First-principles data

When a Cl atom (bonded to P; one of 3 alike) of intact adsorbed PCl3 on Ru(0001), with a quarter layer of O in hcp hollows (2×2) (coverage 0.99 per nm²) is calculated with r²SCAN+rVV10 (remark: at best metastable, as a reacted form is lower), the bond length Cl-P is 2.06 Å and the height above the adsorbate-free surface's top heavy atom is 2.1 Å.